{"formula": "carbon at an interstitial site near the interface of nitrided SiO₂ with the polar basal faces of 4H-SiC", "case": "1.8 Å into the amorphous SiO2 from interface 1, the Si face, (0001), of 4H-SiC against nitrided SiO2, bonded to 1 C + 1 H at charge +2, bonded to 1 C + 2 Si at charge -2", "xc": "r²SCAN", "remark": "one site in one model; the defect moves or rebonds away from this site; the same calculation in HSE06 missed its lab check", "effective correlation energy U_eff at charge state 0 [eV]": 2.83}